DFT results

Calculations on orthorhombic Rb2TlPO4 (Imm2) (lattice parameters set to K2TlPO4 values) with GW (G0W0 from r2SCAN) yield a theoretical bandgap of 5.89 eV. Calculations on cubic Hf3In (Pm-3n) (at p = 6 GPa) with WC yield a theoretical bandgap of 0.00 eV.